Simulation summary

gaseous SeOF, name: fluorooxoselenium by ωB97X-D3(BJ) -> selenium–oxygen distance 1.605 Å, selenium–fluorine distance 1.750 Å, fluorine–selenium–oxygen angle 105 degrees
molybdenum atom replacing selenium in a free-standing 2H-WSe$_2$ monolayer by r2SCAN+rVV10 (remark: a lower bound, as the guest's own compounds aren't counted; not checked against measurements) -> E$_{form}$ of the neutral defect, W-rich, Mo reference: bcc bulk 4.42 eV, E$_{form}$ of the neutral defect, Se-rich, Mo reference: bcc bulk 5.23 eV
gaseous LaH3, name: lanthanum trihydride by B2GP-PLYP-D3(BJ)//ωB97X-D3(BJ) (remark: not checked against measurements) -> vertical ionization potential 8.99 eV, ionization energy (adiabatic, cation rearranged) 6.43 eV, electron affinity at the fixed neutral geometry 0.72 eV, adiabatic electron affinity 0.81 eV, first VDE of the corresponding monoanion 0.88 eV
the reaction IrO(CH2CHCH2)* → Ir(CH2CHCH2)* + O* on Ir(211) by harmonic transition-state theory on RPBE//rev-vdW-DF2 (remark: the barrier may be too low, as DFT didn't follow the whole path) -> log10 of the forward rate constant in s⁻¹ at 200 °C 10.2, log10 of the forward rate constant in s⁻¹ at 300 °C 10.8, log10 of the forward rate constant in s⁻¹ at 400 °C 11.2, log10 of the site-normalized backward rate constant in s⁻¹ at unit coverages, 300 °C 3.0
gas-phase reaction [TaCl5]2 → 2 TaCl5 by a collision-limit estimate on PBE0-D3(BJ) (remark: not checked against measurements) -> log10 of the upper limit to the high-pressure-limit rate constant (s⁻¹) at 200 °C 12.6
the reaction CCCC* → CCC* + C* on Ru(0001) by r2SCAN+rVV10//rev-vdW-DF2 (remark: the same calculation in rev-vdW-DF2 missed its lab check) -> reaction barrier measured from the adsorbed reactant 1.05 eV
Al(CH3CH(CH2)CH3)(iPr-amd) adsorbed on Al-terminated θ-CuAl2(001), iPr-amd: N,N'-diisopropylacetamidinate by rev-vdW-DF2 -> Δφ on adsorption at 1.83 nm² per adsorbate -0.52 eV, wavenumber of the stiffest harmonic adsorbate mode 3058 1/cm
reaction cyclo[CCHCHCHCHCH]* → CHCHCHCHCHC* on Al-terminated γ-TiAl(110) by r2SCAN+rVV10//rev-vdW-DF2 (remark: not checked against measurements; the slab's lower magnetic state isn't used) -> reaction energy for separately adsorbed reactants and products -0.48 eV
gaseous TaMeCl3, name: trichloro(methyl)tantalum by ωB97M-V//ωB97X-D3(BJ) (remark: a ground state's spin is unsure) -> weight of Ta-centered 5d orbitals in the relaxed anion's excess-electron orbital 75 %, weight of Cl-centered 3p orbitals in the relaxed anion's excess-electron orbital 16 %, share of the attached electron's orbital in the relaxed anion not accounted for by the isolated atoms' occupied shells 7 %, RMS radius of the excess-electron orbital in the relaxed anion 1.6 Å
wurtzite GaN, point defect C$_\text{i}$, in the growth that favours it most, with chemical potentials relative to the elements of 0 eV for C by r2SCAN with HSE06 band edges (remark: a lower state may be missing; not checked against measurements) -> E$_f$(q = +2, E$_F$ = E$_{VBM}$) 2.01 eV, E$_f$(q = +1, E$_F$ = E$_{VBM}$) 3.48 eV, E$_f$(q = 0, E$_F$ = E$_{VBM}$) 5.79 eV, E$_f$(q = -1, E$_F$ = E$_{VBM}$) 8.79 eV, formation energy ΔE$_f$ with the Fermi level at the center of the bandgap 5.08 eV
Os + Pt system (two neutral atoms in free space), lowest electronic state found, head-on collision, by centre-of-mass energy by scalar-relativistic ωB97M-V (remark: not checked against measurements) -> distance of closest approach at 1000 eV 0.776 Å, distance of closest approach at 3000 eV 0.587 Å
CdS(g) + e⁻ → Cd(g) + S⁻(g) by r2SCAN-D4//ωB97X-D3(BJ) (remark: not checked against measurements) -> 0 K thermochemical limit for the reaction -0.96 eV
InGaZnO$_4$ (amorphous, quench rate = 270 K/ps), O atom (bonded to 1 In, 1 Ga and 1 Zn; 2.60 Å from the defect) at interstitial H (charge -1; as a hydroxyl; nearest metals Ga at 2.5 Å, Zn at 2.6 Å, Ga at 2.6 Å, In at 2.8 Å and Ga at 3.0 Å) by LAK on r2SCAN geometries (remark: such values missed their lab check; a learned potential made the glass; metals trap two of the electrons, and in HSE06 such forms are almost never as stable as charge +1; includes a lasting rearrangement of the glass) -> electric quadrupole coupling constant C_Q of the O-17 nucleus 4.73 MHz
hydrogen-terminated 4H-SiC (000-1) with bilayer-height steps, reaction Cl(g) + H* → HCl(g) (abstraction by a radical) at a surface Si atom at a step's edge, 2.62 nm² cell by r2SCAN+rVV10 (remark: not checked against measurements; a carrier lies partly on the slab's underside) -> reaction energy after desorption of the gaseous product, relative to the separated reactants -0.71 eV
Si$_2$Ti (Cmcm, No. 63), F interstitial migration, in the fastest direction, along [001], under 1 bar of F2, as if the solution stayed dilute and no compound formed by r2SCAN+rVV10 + harmonic transition-state theory on rescaled r2SCAN geometries and vibrations (remark: not checked against measurements) -> common logarithm of the permeability coefficient in atoms per metre per second at 100 °C 7.5, common logarithm of the permeability coefficient in atoms per metre per second at 400 °C 12.1, common logarithm of the permeability coefficient in atoms per metre per second at 800 °C 14.3
InP (F-43m) at 6.25% Si occupancy of the P site (1.2×10²¹ Si atoms per cm³), periodic array of neutral dopants, at the undoped r2SCAN+rVV10 lattice, no spin-orbit coupling by LAK on r2SCAN geometries (remark: not checked against measurements; the mass is rough, as the band is strongly mixed) -> v$_{doped}$/v$_{undoped}$ (band velocity at the Fermi surface, supercell folding corrected) 1.03
an isolated pair of neutral B and Zn atoms, lowest electronic state found, relative to the separate atoms by scalar-relativistic LDA (remark: not checked against measurements) -> interaction potential at an internuclear distance of 0.1 Å 10542.0 eV, interaction potential at an internuclear distance of 0.125 Å 7323.8 eV, interaction potential at an internuclear distance of 0.15 Å 5309.3 eV, interaction potential at an internuclear distance of 0.2 Å 3015.3 eV, interaction potential at an internuclear distance of 0.25 Å 1854.0 eV, interaction potential at an internuclear distance of 0.3 Å 1220.2 eV
gas-phase ion-pair formation e⁻ + Mo(C4H6)(CO)2 → Mo(CO)2⁻ + 1,3-C4H6⁺ + e⁻, ligand: butadiene by ωB97M-V//ωB97X-D3(BJ) (remark: not checked against measurements) -> 0 K thermochemical limit for the reaction 10.64 eV
loss of one H atom from adsorbed Ti(NH$_3$)I$_2$ to the N/Ti-terminated TiN(100) surface, leaving Ti(NH$_2$)I$_2$* and H* by optB88-vdW//rev-vdW-DF2 (remark: this method puts whole depositions too far uphill) -> reaction energy for separately adsorbed reactants and products -0.55 eV
the gas-phase reaction BMe2 → BMe + Me by a collision-limit estimate on ωB97M-V//PBE0-D3(BJ) (remark: not checked against measurements) -> log10 of the upper limit to the high-pressure-limit rate constant (s⁻¹) at 200 °C -17.1, log10 of the upper limit to the high-pressure-limit rate constant (s⁻¹) at 300 °C -11.2, log10 of the upper limit to the high-pressure-limit rate constant (s⁻¹) at 400 °C -7.0
gas-phase reaction WO$_2$Cl$_2$ + SiH$_3$N(CH$_3$)$_2$ → WO$_2$(N(CH$_3$)$_2$)Cl + SiH$_3$Cl by transition-state theory with Eckart tunneling on CCSD(T)//ωB97X-D3(BJ) (remark: not checked against measurements; its basis overbinds saddles with such heavy atoms, so the barrier is probably too low) -> log10 k$_{HPL}$ at 100 °C (k in cm³/molecule/s) -17.3, log10 k$_{HPL}$ at 200 °C (k in cm³/molecule/s) -17.0, log10 k$_{HPL}$ at 300 °C (k in cm³/molecule/s) -16.8, log10 k$_{HPL}$ at 400 °C (k in cm³/molecule/s) -16.7
amorphous In-Ga-Zn-O (In:Ga:Zn = 2:1:1), O atom (bonded to 2 In and 1 Ga; 3.53 Å from the defect) at an O vacancy holding one H (charge -1; as H on metal; the missing O was bonded to 4 In; nearest metals In at 1.9 Å, In at 2.4 Å, In at 2.7 Å, In at 2.9 Å and In at 3.5 Å) by LAK on r2SCAN geometries (remark: such values missed their lab check; a learned potential made the glass; it may ionize in a larger cell; metals trap two of the electrons, and in HSE06 such forms are almost never as stable as charge +1) -> electric quadrupole coupling constant C_Q of the O-17 nucleus 4.59 MHz
gaseous MoCl2(CO)⁺, quartet, cation of: carbonyldichloromolybdenum by ωB97X-D3(BJ) -> stockholder (Hirshfeld) charge on Mo 0.82 e, per-atom Cl Hirshfeld charge -0.03 e, charge on the carbonyl ligand from Hirshfeld population analysis 0.25 e, Hirshfeld ρ$_s$(Mo) 2.47, Hirshfeld ρ$_s$ per Cl atom 0.18, Hirshfeld spin population of the CO ligand 0.18
sigma-9 (221)[1-10] symmetric tilt grain boundary in bcc Mo containing Zn, one solute atom per 0.89 nm² by PBEsol (remark: the same calculation in r2SCAN missed its lab check) -> segregation energy at the preferred site with respect to the substitutional position in bulk Mo (negative = exothermic) -0.87 eV
SiClI(ads) → SiCl(ads) + I(ads) on Ni-terminated δ-Ni$_2$Si(100) (axes b < a < c) by optB88-vdW//rev-vdW-DF2 (remark: the same calculation in rev-vdW-DF2 missed its lab check; an adsorbate has partly split; the saddle has no imaginary mode on a rigid slab) -> reaction barrier measured from the adsorbed reactant 0.39 eV
cubic zinc-blende Al$_{0.75}$Sc$_{0.25}$N with 16.7% of the cations substituted by In, stress-free, one quasi-random Al28Sc12In8N48 cell by LDA (remark: not checked against measurements) -> ΔE vs. wurtzite (B4) 74.5 meV per formula unit
gaseous TaOCl, name: chlorooxotantalum by ωB97M-V without VV10//ωB97X-D3(BJ) (remark: a ground state's spin is unsure; spin-contaminated; lacks the spin-orbit correction) -> magnitude of the dipole moment 2.90 D
bare Si(100), with buckled dimers (p(2×2)) versus amorphous Al2O3 with 7.2 OH per nm², initial uptake of PCl3 with no inhibitor, precursor at 10 Pa by transition-state theory on optB88-vdW//r2SCAN+rVV10 (no better than guessing on published processes) (remark: r2SCAN+rVV10 missed its lab check on sticking probabilities; first steps on ideal surfaces, not a film's selectivity; one patch of a glass that a learned potential made; the limits are for a further step that takes 1 s or no time; the slab has a lower form; this approach missed its lab check on selectivity; uptake on Al2O3 may be too low; uptake on bare Si may be too high) -> lower limit of log₁₀[r$_{uptake}$(bare Si)/r$_{uptake}$(Al$_2$O$_3$)] at 400 °C 0.0, lower limit of log₁₀[r$_{uptake}$(bare Si)/r$_{uptake}$(Al$_2$O$_3$)] at 500 °C 0.0, lower limit of log₁₀[r$_{uptake}$(bare Si)/r$_{uptake}$(Al$_2$O$_3$)] at 600 °C 0.0, log10 uptake rate ratio (bare Si/Al$_2$O$_3$, 400 °C, upper bound) 5.6, log10 uptake rate ratio (bare Si/Al$_2$O$_3$, 500 °C, upper bound) 5.5, log10 uptake rate ratio (bare Si/Al$_2$O$_3$, 600 °C, upper bound) 5.3
Au$_2$Ca$_2$Pb (P4/mbm, No. 127), r2SCAN structure by r2SCAN with spin–orbit coupling + Boltzmann transport with a constant mean free path (remark: not checked against measurements) -> orbital contribution to the transverse MR ratio (3-axis avg., B·λ = 100 T·nm) 2.0 %, orbital contribution to the transverse MR ratio (3-axis avg., B·λ = 1000 T·nm) 42 %, orbital contribution to the longitudinal magnetoresistance at Bλ = 100 T nm, averaged over x, y and z 0.38 %, orbital contribution to the longitudinal magnetoresistance at Bλ = 1000 T nm, averaged over x, y and z 5.5 %
hydroxylated m-HfO$_2$(-111) surface (OH coverage: 2.3 nm⁻² terminal, 2.3 nm⁻² bridging), band of the O-H stretch of weakly hydrogen-bonded OH bonded to two Hf (one mode per cell) at the reacting site after the step OH* + aniline → NHPh* + H2O, 1.3 nm² cell by rev-vdW-DF2 (remark: the product may have lower forms) -> bond length averaged over the stretching bonds 0.987 Å
Ge–Si bond cleavage in GeH$_2$(SiH$_3$)-SiH$_3$ (a cluster model of SiGe) by HF in aqueous solution, 3 further explicit waters, etchant at 1 mol/L, direct path with no adduct by PBE0-D3(BJ)/SMD//B3LYP-D4 (remark: this method missed its lab check) -> free energy of the pre-reaction complex with respect to the isolated reactants at 25 °C 28.0 kJ/mol, Gibbs energy of the transition state relative to the separated reactants (Ge-F forms, Ge-O forms, Ge-Si breaks and H transfer, 25 °C) 172.6 kJ/mol, free energy of the product complex with respect to the isolated reactants at 25 °C 40.3 kJ/mol
Ta(NH$_2$)I$_5$ adsorbed on (10-11)-oriented ε-TaN terminated by nitrogen atoms by rev-vdW-DF2 (remark: some starts fell apart, so it may be short-lived) -> shortest I–Ta bond length between adsorbate and surface 2.85 Å, r$_{max}$(Ta–I), adsorbate-internal bonds 3.38 Å, adsorbate Ta–N bond length 1.94 Å, adsorbate N–H bond length 1.02 Å